| Formula | Space group | Functional | Result |
|---|---|---|---|
| TiMnIr2 | P4/mmm | r²SCAN | D(EF) with spin-orbit interaction 0.32 per eV per atom; cohesive energy including spin-orbit coupling 5.93 eV atom⁻¹ |
| ZrAu2Zn8 | Immm | r²SCAN | D(EF) with spin-orbit interaction 0.26 per eV per atom |
| La2InSn | Imma | r²SCAN | D(EF) with spin-orbit interaction 0.59 per eV per atom |
| LaIr6Ge4 | P-6m2 | r²SCAN | D(EF) with spin-orbit interaction 0.34 per eV per atom |
| Sr2PtCu3Sb4 | P-4m2 | r²SCAN | D(EF) with spin-orbit interaction 0.35 per eV per atom |
| ThRu2GeSi | I4mm | r²SCAN | D(EF) with spin-orbit interaction 0.46 per eV per atom |
| Zr6CBi | R-3 | r²SCAN | D(EF) with spin-orbit interaction 0.42 per eV per atom |
| Y3Au4Ga4 | Immm | r²SCAN | D(EF) with spin-orbit interaction 0.38 per eV per atom |
| ThAgSn | P63/mmc | r²SCAN | D(EF) with spin-orbit interaction 0.53 per eV per atom |
| LaAu2Sn2 | P21/m | r²SCAN | D(EF) with spin-orbit interaction 0.38 per eV per atom |
| TaMn4Al | F-43m | r²SCAN | D(EF) with spin-orbit interaction 0.75 per eV per atom; cohesive energy including spin-orbit coupling 4.09 eV atom⁻¹ |
| Ti2WGe6 | C222 | r²SCAN | D(EF) with spin-orbit interaction 0.27 per eV per atom |